PBEsol gives Cd2Zn3S3Se2 (R3m) an average volume per atom of 22.7 A^3/atom. PBE gives a freestanding sheet of S2Sb2SnTe2 (under an in-plane biaxial strain of +4%) a ⟨dNN⟩ of 2.933 Å, a thickness between the outermost atoms of 9.844 Å, a minimum distance from Sn to its nearest neighbors of 2.980 Å and a longest Sn bond length in the first coordination shell of 3.253 Å. PBE gives MoN2Ti (P6_3/mmc) a density of states within about 0.2 eV of the Fermi energy of 0.607 states/eV per atom. rev-vdW-DF2 predicts that Bi2GeSnTe5 (R3m) (under biaxial strain of +2.4% in the (0001) plane, other dimensions fixed) has a ⟨dNN⟩ of 3.059 Å, a minimum distance from Te to its nearest neighbors of 2.916 Å and a longest Te bond length in the first coordination shell of 3.328 Å. PBEsol gives IrNi6RuSi8 (Pm) a crystal density of 7.323 g/cm^3, a ⟨dNN⟩ of 2.298 Å, a unit cell dimension a of 5.405 Å, a unit-cell parameter b of 3.099 Å, a cell length c of 11.78 Å and a conventional-cell β of 90.00 deg. MACE-MPA-0 (machine-learned potential) predicts that AlAs2Ga2N (P3m1) has an elastic modulus C44 of 33.90 GPa. BLYP gives HgMgS2 (P3m1) ([0001] axis strained uniaxially by -1%) a calculated E_gap of 0.82 eV. SevenNet-l3i5 (machine-learned potential) predicts that CaNbO6Sc2 (R32) has a lowest zone-center optical phonon frequency (negative if imaginary) of -224.4 cm⁻¹. r2SCAN+SOC gives ScTe (Fm-3m) (same cell size and shape as ScSe) (remark: without LO-TO splitting) a maximum zone-center phonon frequency (no LO-TO splitting) of 304 cm⁻¹. SevenNet-l3i5 (machine-learned potential) gives N7Ti4V2Zr (R3m) an E_f of -1.53 eV atom⁻¹. BLYP predicts that AgLiNb2O6 (R3) has an average volume per atom of 12.5 A^3/atom. PBEsol gives GeSi (I-4m2) an elastic modulus C33 of 136.3 GPa, an elastic modulus C44 of 66.98 GPa, a Poisson's ratio (Hill) of 0.223, an empirically predicted hardness HV of 8.373 GPa, a longitudinal sound speed in the polycrystalline material of 6.320 km/s and an aggregate shear-wave velocity VS of 3.772 km/s.